{"compound": "GeAsSe", "space_group": "Pnna, No. 52", "system": "interstitial P atom (P_i), Δμ_i = 0 for all elements, relative to the elemental phases", "method": "hybrid DFT (HSE06)", "remark": "a lower state may be missing; not checked against measurements", "formation energy with Fermi level in mid gap [eV]": 1.94, "most stable charge with Fermi level in mid gap [e]": -1, "formation energy with Fermi level at valence band top (charge +1) [eV]": 1.18, "formation energy with Fermi level at valence band top (charge 0) [eV]": 2.01, "formation energy with Fermi level at valence band top (charge -1) [eV]": 3.09}
{"compound": "ordered Sc0.125Al0.875N", "space_group": "Cm, No. 8", "system": "interstitial O atom (O_i), ordered alloy, chemical potentials referenced to the elemental phases", "method": "r²SCAN with HSE06 band edges", "remark": "a lower state may be missing; not checked against measurements", "formation energy with Fermi level in mid gap [eV]": 0.39, "most stable charge with Fermi level in mid gap [e]": 0.00}
{"compound": "wurtzite BeO", "space_group": "P63mc, No. 186", "system": "Be-site Ni (Ni_Be), Δμ_i = 0 for all elements, relative to the elemental phases", "method": "hybrid DFT (HSE06)", "remark": "a hybrid suits this metal reservoir poorly; not checked against measurements", "formation energy with Fermi level in mid gap [eV]": 4.53, "most stable charge with Fermi level in mid gap [e]": 0.00, "formation energy with Fermi level at valence band top (charge +1) [eV]": 2.53, "formation energy with Fermi level at valence band top (charge 0) [eV]": 4.53, "formation energy with Fermi level at valence band top (charge -1) [eV]": 10.16, "formation energy with Fermi level at valence band top (charge -2) [eV]": 18.39}
{"compound": "ordered In0.125Al0.875N", "space_group": "Cm, No. 8", "system": "Al-site Si (Si_Al), ordered alloy, 4b site with 4 N nearest neighbors at an average distance of 1.89 Å, chemical potentials set to those of the pure elements", "method": "hybrid DFT (HSE06)", "remark": "not checked against measurements", "formation energy with Fermi level in mid gap [eV]": 0.26, "most stable charge with Fermi level in mid gap [e]": 1, "formation energy with Fermi level at valence band top (charge +1) [eV]": -2.01}
{"compound": "2H-MoSe2", "system": "interstitial B atom (B_i), Δμ_i = 0 for all elements, relative to the elemental phases", "method": "hybrid DFT (HSE06)", "remark": "a lower state may be missing; not checked against measurements", "formation energy with Fermi level in mid gap [eV]": 2.56, "most stable charge with Fermi level in mid gap [e]": -1, "formation energy with Fermi level at valence band top (charge +1) [eV]": 2.15, "formation energy with Fermi level at valence band top (charge 0) [eV]": 2.57, "formation energy with Fermi level at valence band top (charge -1) [eV]": 3.26}
{"compound": "2H-MoS2", "system": "interstitial Ag atom (Ag_i), Δμ_i = 0 for all elements, relative to the elemental phases", "method": "r²SCAN+rVV10 with HSE06 band edges", "remark": "a lower state may be missing; not checked against measurements", "formation energy with Fermi level in mid gap [eV]": 1.78, "most stable charge with Fermi level in mid gap [e]": 1}
{"compound": "Al3YN4", "space_group": "Cm, No. 8", "system": "Y-site Fe (Fe_Y), ordered alloy, chemical potentials referenced to the elemental phases", "method": "hybrid DFT (HSE06)", "remark": "a hybrid suits this metal reservoir poorly; not checked against measurements", "formation energy with Fermi level in mid gap [eV]": 1.44, "most stable charge with Fermi level in mid gap [e]": 0.00, "formation energy with Fermi level at valence band top (charge +1) [eV]": 0.77, "formation energy with Fermi level at valence band top (charge 0) [eV]": 1.44, "formation energy with Fermi level at valence band top (charge -1) [eV]": 4.35}
{"compound": "ordered Ge0.25Si0.75", "space_group": "P-4m2, No. 115", "system": "Ge-site Zn (Zn_Ge), ordered alloy, chemical potentials referenced to the elemental phases", "method": "rev-vdW-DF2 with HSE06 band edges", "remark": "not checked against measurements", "formation energy with Fermi level in mid gap [eV]": 1.76, "most stable charge with Fermi level in mid gap [e]": -2}
{"compound": "sphalerite ZnSe", "system": "Zn-site As (As_Zn), Δμ_i = 0 for all elements, relative to the elemental phases", "method": "hybrid DFT (HSE06)", "remark": "not checked against measurements", "formation energy with Fermi level in mid gap [eV]": 3.13, "most stable charge with Fermi level in mid gap [e]": 1, "formation energy with Fermi level at valence band top (charge +2) [eV]": 1.76, "formation energy with Fermi level at valence band top (charge +1) [eV]": 1.92, "formation energy with Fermi level at valence band top (charge 0) [eV]": 3.60, "formation energy with Fermi level at valence band top (charge -1) [eV]": 5.78}
{"compound": "cubic GaAs", "system": "interstitial F atom (F_i), Δμ_i = 0 for all elements, relative to the elemental phases", "method": "rev-vdW-DF2 with HSE06 band edges", "remark": "a lower state may be missing; not checked against measurements", "formation energy with Fermi level in mid gap [eV]": -2.19, "most stable charge with Fermi level in mid gap [e]": -1}
{"compound": "ordered Hf0.5Zr0.5O2", "space_group": "Cmmm, No. 65", "system": "Zr-site Mg (Mg_Zr), Δμ_i = 0 for all elements, relative to the elemental phases", "method": "rev-vdW-DF2 with HSE06 band edges", "remark": "not checked against measurements", "formation energy with Fermi level in mid gap [eV]": 3.53, "most stable charge with Fermi level in mid gap [e]": -2}
{"compound": "zinc-blende SiC", "system": "Si-site Mo (Mo_Si), Δμ_i = 0 for all elements, relative to the elemental phases", "method": "r²SCAN with HSE06 band edges", "remark": "not checked against measurements", "formation energy with Fermi level in mid gap [eV]": 3.56, "most stable charge with Fermi level in mid gap [e]": 1}
{"compound": "wurtzite InN", "system": "interstitial Cr atom (Cr_i), Δμ_i = 0 for all elements, relative to the elemental phases", "method": "rev-vdW-DF2 with HSE06 band edges", "remark": "an unsure finite-size correction; a lower state may be missing; not checked against measurements", "formation energy with Fermi level in mid gap [eV]": 0.31, "most stable charge with Fermi level in mid gap [e]": 3}
{"compound": "Ta3N5", "space_group": "Cmcm, No. 63", "system": "interstitial Ni atom (Ni_i), Δμ_i = 0 for all elements, relative to the elemental phases", "method": "hybrid DFT (HSE06)", "remark": "a lower state may be missing; a hybrid suits this metal reservoir poorly; not checked against measurements", "formation energy with Fermi level in mid gap [eV]": -0.32, "most stable charge with Fermi level in mid gap [e]": 2, "formation energy with Fermi level at valence band top (charge +2) [eV]": -2.60, "formation energy with Fermi level at valence band top (charge +1) [eV]": -1.40}
{"compound": "α-quartz GeO2", "space_group": "P3121", "system": "Ru on Ge's site, with the pure elements as reservoirs", "method": "r²SCAN with HSE06 band edges", "remark": "not checked against measurements", "formation energy with Fermi level in mid gap [eV]": 4.29, "most stable charge with Fermi level in mid gap [e]": 1}
{"compound": "GaInZnO4", "space_group": "R3m, No. 160", "system": "Zn-site Ba (Ba_Zn), Δμ_i = 0 for all elements, relative to the elemental phases", "method": "rev-vdW-DF2 with HSE06 band edges", "remark": "not checked against measurements", "formation energy with Fermi level in mid gap [eV]": -0.55, "most stable charge with Fermi level in mid gap [e]": 0.00}
{"compound": "zinc-blende BP", "system": "interstitial Na atom (Na_i), Δμ_i = 0 for all elements, relative to the elemental phases", "method": "hybrid DFT (HSE06)", "remark": "a lower state may be missing; not checked against measurements", "formation energy with Fermi level in mid gap [eV]": 5.37, "most stable charge with Fermi level in mid gap [e]": 1, "formation energy with Fermi level at valence band top (charge +1) [eV]": 4.39}
{"compound": "cubic Dy2O3", "system": "Dy-site Zr (Zr_Dy), site 8a, first shell 6 × O at 2.28 Å on average, μ_i = μ_i(elemental)", "method": "hybrid DFT (HSE06)", "remark": "a lower state may be missing; a hybrid suits this metal reservoir poorly; the guest's 4f shell is frozen; not checked against measurements", "formation energy with Fermi level in mid gap [eV]": -0.90, "most stable charge with Fermi level in mid gap [e]": 1, "formation energy with Fermi level at valence band top (charge +1) [eV]": -3.64, "formation energy with Fermi level at valence band top (charge 0) [eV]": 1.44, "formation energy with Fermi level at valence band top (charge -1) [eV]": 6.84}
{"compound": "B1 MgO", "system": "Mg-site K (K_Mg), Δμ_i = 0 for all elements, relative to the elemental phases", "method": "hybrid DFT (HSE06)", "remark": "not checked against measurements", "formation energy with Fermi level in mid gap [eV]": 5.69, "most stable charge with Fermi level in mid gap [e]": -1, "formation energy with Fermi level at valence band top (charge 0) [eV]": 8.41, "formation energy with Fermi level at valence band top (charge -1) [eV]": 8.96}
{"compound": "ordered Ga0.125Al0.875N", "space_group": "Cm, No. 8", "system": "Ga-site Be (Be_Ga), ordered alloy, chemical potentials referenced to the elemental phases", "method": "r²SCAN with HSE06 band edges", "remark": "not checked against measurements", "formation energy with Fermi level in mid gap [eV]": -0.09, "most stable charge with Fermi level in mid gap [e]": -1}
{"compound": "monoclinic As2Se3", "space_group": "P21/c, No. 14", "system": "As-site Na (Na_As), Wyckoff site 4e with 3 Se neighbors at an average distance of 2.42 Å, chemical potentials set to those of the pure elements", "method": "rev-vdW-DF2 with HSE06 band edges", "remark": "not converged with the cell's size; not checked against measurements", "formation energy with Fermi level in mid gap [eV]": -0.61, "most stable charge with Fermi level in mid gap [e]": 0.00}
{"compound": "t-ZrO2", "system": "interstitial B atom (B_i), Δμ_i = 0 for all elements, relative to the elemental phases", "method": "rev-vdW-DF2 with HSE06 band edges", "remark": "a lower state may be missing; not checked against measurements", "formation energy with Fermi level in mid gap [eV]": -0.91, "most stable charge with Fermi level in mid gap [e]": 3}
{"compound": "zinc-blende CdS", "space_group": "F-43m, No. 216", "system": "S-site Si (Si_S), under the most favourable growth conditions for the dopant, Δμ_Si = 0 eV and Δμ_S = -1.61 eV relative to the elemental phases", "method": "r²SCAN with HSE06 band edges", "remark": "not checked against measurements", "formation energy with Fermi level in mid gap [eV]": 2.58}
{"compound": "α-As2Te3", "space_group": "C2/m", "system": "interstitial C, with the pure elements as reservoirs", "method": "rev-vdW-DF2 with HSE06 band edges", "remark": "a lower state may be missing; not checked against measurements", "formation energy with Fermi level in mid gap [eV]": 3.42, "most stable charge with Fermi level in mid gap [e]": 2}
{"compound": "α-Al2O3", "system": "Al-site Mg (Mg_Al), Δμ_i = 0 for all elements, relative to the elemental phases", "method": "r²SCAN with HSE06 band edges", "remark": "not checked against measurements", "formation energy with Fermi level in mid gap [eV]": 1.10, "most stable charge with Fermi level in mid gap [e]": -1}
{"compound": "wurtzite ZnO", "space_group": "P63mc, No. 186", "system": "Zn-site La (La_Zn), Δμ_i = 0 for all elements, relative to the elemental phases", "method": "r²SCAN with HSE06 band edges", "remark": "not converged with the cell's size; not checked against measurements", "formation energy with Fermi level in mid gap [eV]": -4.30, "most stable charge with Fermi level in mid gap [e]": 1}
{"compound": "β-Si3N4", "system": "Si-site Sn (Sn_Si), Δμ_i = 0 for all elements, relative to the elemental phases", "method": "rev-vdW-DF2 with HSE06 band edges", "remark": "not converged with the cell's size; not checked against measurements", "formation energy with Fermi level in mid gap [eV]": 4.52, "most stable charge with Fermi level in mid gap [e]": 0.00}
{"compound": "FeSi-type RuSi", "space_group": "P213, No. 198", "system": "interstitial Ni atom (Ni_i), Δμ_i = 0 for all elements, relative to the elemental phases", "method": "hybrid DFT (HSE06)", "remark": "an unsure finite-size correction; a lower state may be missing; a hybrid suits this metal reservoir poorly; not checked against measurements", "formation energy with Fermi level in mid gap [eV]": 2.88, "most stable charge with Fermi level in mid gap [e]": 0.00, "formation energy with Fermi level at valence band top (charge 0) [eV]": 2.88, "formation energy with Fermi level at valence band top (charge -1) [eV]": 3.34, "formation energy with Fermi level at valence band top (charge -2) [eV]": 3.90}
{"compound": "c-BAs", "system": "interstitial Cl atom (Cl_i), Δμ_i = 0 for all elements, relative to the elemental phases", "method": "hybrid DFT (HSE06)", "remark": "a lower state may be missing; not converged with the cell's size; not checked against measurements", "formation energy with Fermi level in mid gap [eV]": 6.48, "most stable charge with Fermi level in mid gap [e]": 1, "formation energy with Fermi level at valence band top (charge +1) [eV]": 5.56, "formation energy with Fermi level at valence band top (charge 0) [eV]": 6.58, "formation energy with Fermi level at valence band top (charge -1) [eV]": 7.88}
{"compound": "α-SnO", "system": "Sn-site Sc (Sc_Sn), Δμ_i = 0 for all elements, relative to the elemental phases", "method": "hybrid DFT (HSE06)", "remark": "an unsure finite-size correction; a hybrid suits this metal reservoir poorly; not checked against measurements", "formation energy with Fermi level in mid gap [eV]": -3.71, "most stable charge with Fermi level in mid gap [e]": 1, "formation energy with Fermi level at valence band top (charge +1) [eV]": -3.88}
{"compound": "zinc-blende InAs", "space_group": "F-43m", "system": "Pt on In's site, with the pure elements as reservoirs", "method": "r²SCAN+rVV10 with HSE06 band edges", "remark": "not checked against measurements", "formation energy with Fermi level in mid gap [eV]": 1.88, "most stable charge with Fermi level in mid gap [e]": 1}
{"compound": "2H-MoTe2", "system": "Mo-site Zr (Zr_Mo), Δμ_i = 0 for all elements, relative to the elemental phases", "method": "rev-vdW-DF2 with HSE06 band edges", "remark": "not checked against measurements", "formation energy with Fermi level in mid gap [eV]": -1.24, "most stable charge with Fermi level in mid gap [e]": -2}